DFT results

Mg2SSe (space group Pmmn), (100) surface, 5.6 Å film / HSE06@PBE / E_vac − E_VBM: 5.3 eV
SrAgBiSe3 (space group P21/m), (010) surface, 4.2 Å film / HLE17 / E_vac − E_VBM: 6.3 eV
RbTlI2(11-20) slab (space group #160), 7.4 Å thick film / PBEsol / E_vac − E_VBM: 4.9 eV
strontium zirconium oxide (SrZrO3) (space group #15), (001) facet, 11.1 Å thick film / r²SCAN / E_vac − E_VBM: 5.4 eV
pucherite (bismuth orthovanadate), (010) facet, 17.8 Å thick film / HISS / E_vac − E_VBM: 8.8 eV
WMo2Se6 (space group #8), sheet, 2L / r2SCAN+D3(BJ) (remark: doubtful) / E_vac − E_VBM: 5.2 eV
Ga5N2As2Sb(11-20) slab (space group #160), 3.7 Å thick film / PBEsol / E_vac − E_VBM: 5.4 eV
SnGeS3 (space group #14), sheet, 2L / r²SCAN / E_vac − E_VBM: 5.7 eV
CuAlSSe (space group Cc), (010) surface, 3.8 Å film / LDA / E_vac − E_VBM: 6.1 eV
MgZrN2(101) slab (space group #141), 16.0 Å thick film / r2SCAN+SOC / E_vac − E_VBM: 4.3 eV
ScSb3Se4Te2, sheet / LAK (remark: doubtful) / E_vac − E_VBM: 5.8 eV
Ba3In2Bi4, (010) film, with a thickness of about 7 Å, orientation given in the ordered crystal's own axes / r²SCAN / E_vac − E_VBM: 3.4 eV